According to optB88-vdW//rev-vdW-DF2, the bond-breaking step that turns adsorbed CH₃CO into adsorbed CH₃C plus oxygen adatom on Al/Co-terminated CoAl(110) (remark: the same calculation in rev-vdW-DF2 missed its lab check) has an E_a from the adsorbed reactant of 0.44 eV.